Simulation summary

Calculations on a NH-decorated O vacancy near the interface of orthorhombic HfO2(100) on an amorphous SiO2 layer (0.7 Å from interface 1, on the orthorhombic HfO2 side) with HISS (remark: one site in one model; a metastable level in HSE06; the passivant doesn't stay bonded at the defect; includes a wider rearrangement of the stack; its depth differs with its charge; the same calculation in HSE06 missed its lab check) yield a transition level above valence band of orthorhombic HfO2 (+6/+5) of 2.36 eV and a transition level above valence band of orthorhombic HfO2 (+5/+4) of 2.05 eV.
With HISS, we obtain for H interstitial near the o-HfO2(100)/a-Al2O3 interface (1.5 Å into the orthorhombic HfO2 from interface 1, bonded to 1 Hf + 1 O at charge +1, bonded to 2 Hf at charge -1) (remark: one site in one model; a metastable level in HSE06; the H stays a proton, with its electrons on the stack's own atoms; the same calculation in HSE06 missed its lab check) a transition level above valence band of orthorhombic HfO2 (+1/0) of 6.25 eV and a transition level above valence band of orthorhombic HfO2 (0/-1) of 3.08 eV.